Computed values

amorphous Ga<sub>2</sub>O<sub>3</sub>, Ga atom (bonded to 5 O; 2.80 Å from the defect) at interstitial H (charge +1; as a hydroxyl; nearest metals Ga at 2.5 Å, Ga at 2.5 Å, Ga at 2.6 Å, Ga at 2.8 Å and Ga at 2.8 Å) by DFT (r2SCAN) (remark: such values missed their lab check; a learned potential made the glass) -> C_Q (e²qQ/h) of ⁷¹Ga 21.9 MHz, EFG tensor asymmetry 0.12
amorphous oxide of Ga and Zn in the atomic ratio 1:1, Ga atom (bonded to 4 O at 1.78 to 1.89 Å), melt-quench model no. 8, without defects by DFT (r2SCAN) (remark: such values missed their lab check; a learned potential made the glass) -> C_Q (e²qQ/h) of ⁷¹Ga -17.2 MHz, EFG tensor asymmetry 0.53
amorphous Ga-Zn oxide (Ga:Zn = 2:1), Ga atom (bonded to 4 O; 3.76 Å from the defect) at an O vacancy holding one H (charge -1; as H on metal; the missing O was bonded to 2 Ga and 1 Zn; nearest metals Ga at 1.6 Å, Zn at 1.8 Å, Ga at 3.1 Å, Zn at 3.4 Å and Ga at 3.5 Å) by LAK on r2SCAN geometries (remark: such values missed their lab check; a learned potential made the glass; metals trap two of the electrons) -> C_Q (e²qQ/h) of ⁷¹Ga -7.6 MHz
amorphous oxide of Ga and Zn in the atomic ratio 5:1, Ga atom (bonded to 4 O; to 5 O without the defect; 2.08 Å from the defect) at an O vacancy (charge +2; the missing O was bonded to 2 Ga and 1 Zn; nearest metals Ga at 2.0 Å, Ga at 2.1 Å, Zn at 2.5 Å, Ga at 3.6 Å and Zn at 3.7 Å) by HSE06 on r2SCAN geometries (remark: such values missed their lab check; a learned potential made the glass; the sign means little, as η is near 1) -> C_Q (e²qQ/h) of ⁷¹Ga -14.8 MHz
amorphous oxide of In and Ga in the atomic ratio 1:5, Ga atom (bonded to 5 O; 2.84 Å from the defect) at an O vacancy (charge +2; the missing O was bonded to 3 Ga; nearest metals Ga at 2.0 Å, Ga at 2.0 Å, Ga at 2.3 Å, Ga at 2.8 Å and Ga at 3.0 Å) by HSE06 on r2SCAN geometries (remark: such values missed their lab check; a learned potential made the glass) -> C_Q (e²qQ/h) of ⁷¹Ga 28.1 MHz